DFT results

LaYGeI₂ [R3m], biaxial ε∥ = +3%, (0001) plane by PET-OMAD-S+D3(BJ) (machine-learned potential) -> energy relative to the unstrained cell 9.526 meV/atom, mean in-plane stress, positive in tension 1.537 GPa
MgSe [P6₃mc], +3.6% shear, axes [11-20] and [1-100] by DFT-PBE -> energy relative to the unstrained cell 1.725 meV/atom, shear stress 0.566 GPa
ordered Cd₀.₅Zn₀.₅O [P-4m2], -0.75% [100] uniaxial strain by DFT-PBE -> energy relative to the unstrained cell 0.259 meV/atom, uniaxial stress, positive in tension -0.569 GPa
Na₂SiO₃ [Cmc2₁], biaxial ε∥ = -1.2%, (010) plane by PBEsol+D3 -> energy relative to the unstrained cell 1.215 meV/atom, mean in-plane stress, positive in tension -1.316 GPa
Heusler FeCo2In [Fm-3m], -2% uniaxial strain along [111] by PET-OMat-S (machine-learned potential) -> energy relative to the unstrained cell 4.119 meV/atom, uniaxial stress, positive in tension -5.143 GPa
Sr2ZrSnO6 [I4/m], +1.6% uniaxial strain along [001] by DFT (LDA) -> energy relative to the unstrained cell 3.029 meV/atom, uniaxial stress, positive in tension 4.486 GPa
NdZnSbO [P4/nmm], biaxial ε∥ = +1.5%, (001) plane by MACE-MPA-0 (machine-learned potential) -> energy relative to the unstrained cell 3.634 meV/atom, mean in-plane stress, positive in tension 1.780 GPa
VCoSi [F-43m], +3% [001] uniaxial strain by DFT-PBE -> energy relative to the unstrained cell 8.473 meV/atom, uniaxial stress, positive in tension 6.795 GPa
BaSrIrO4 [I4mm], +1.5% shear strain between [100] and [001] by PET-OMAD-S (machine-learned potential) -> energy relative to the unstrained cell 0.470 meV/atom, shear stress 0.724 GPa
ZnTe [F-43m], +1.5% biaxial strain in the (001) plane by MACE-MPA-0 (machine-learned potential) -> energy relative to the unstrained cell 2.237 meV/atom, mean in-plane stress, positive in tension 0.790 GPa
TiNb2N3 [Immm], +1% uniaxial strain along [001] by MACE-MPA-0 (machine-learned potential) -> energy relative to the unstrained cell 0.580 meV/atom, uniaxial stress, positive in tension 1.771 GPa
ordered Hf₀.₂Zr₀.₈O₂ [I4/m], under biaxial strain of +1.5% in the (100) plane, other dimensions fixed by DFT-PBE -> energy relative to the unstrained cell 8.914 meV/atom, mean in-plane stress, positive in tension 8.297 GPa
Mg₂CdO₃ [C2/m], biaxial ε∥ = +0.75%, (100) plane by DFT-PBEsol -> energy relative to the unstrained cell 0.860 meV/atom, mean in-plane stress, positive in tension 1.895 GPa
AgBiI₄ [Imma], +3% shear, axes [100] and [001] by PET-OMAD-S+D3(BJ) (machine-learned potential) -> energy relative to the unstrained cell 0.886 meV/atom, shear stress 0.282 GPa
ordered W₀.₅Mo₀.₅O₃ [Pmc2₁], +1% strain along [010], no Poisson relaxation by rVV10 -> energy relative to the unstrained cell 0.773 meV/atom, uniaxial stress, positive in tension 1.914 GPa
Li₄Mg [C2/m], biaxial ε∥ = -3%, (001) plane by MACE-MPA-0 (machine-learned potential) -> energy relative to the unstrained cell 5.252 meV/atom, mean in-plane stress, positive in tension -1.393 GPa
Sn₂Ge₂SeSTe₂ [Pm], biaxial ε∥ = +1.5%, (001) plane by r2SCAN+rVV10 (remark: doubtful) -> energy relative to the unstrained cell 4.982 meV/atom
Ti₂NbVS₈ [Pmmm], +3% shear, axes [010] and [100] by AM05 (remark: doubtful) -> energy relative to the unstrained cell 2.807 meV/atom, shear stress 1.573 GPa
MoGeSi [I4mm], +1.5% [110] uniaxial strain by DFT-PBE -> energy relative to the unstrained cell 3.541 meV/atom, uniaxial stress, positive in tension 5.324 GPa
ordered Sc₀.₈₇₅In₀.₁₂₅N [P2/m], -3.6% [001] uniaxial strain by DFT-PBE -> energy relative to the unstrained cell 17.81 meV/atom, uniaxial stress, positive in tension -13.22 GPa
IrPtCu₉Al [Imm2], under biaxial strain of -4.5% in the (001) plane, other dimensions fixed by MACE-MPA-0 (machine-learned potential) -> energy relative to the unstrained cell 59.62 meV/atom, mean in-plane stress, positive in tension -19.32 GPa
Fe₂Mn [I4/mmm], -1.5% [110] uniaxial strain by LAK (remark: doubtful) -> energy relative to the unstrained cell -0.460 meV/atom, uniaxial stress, positive in tension 0.866 GPa
Fe₃CoNi₂ [P4/mmm], biaxial ε∥ = -1%, (001) plane by SevenNet-0 (machine-learned potential) -> energy relative to the unstrained cell 1.220 meV/atom, mean in-plane stress, positive in tension -1.788 GPa
W2Si3Ge [Amm2], +2.4% biaxial strain in the (001) plane by PET-MAD-S 1.6 (machine-learned potential) -> energy relative to the unstrained cell 19.86 meV/atom, mean in-plane stress, positive in tension 9.302 GPa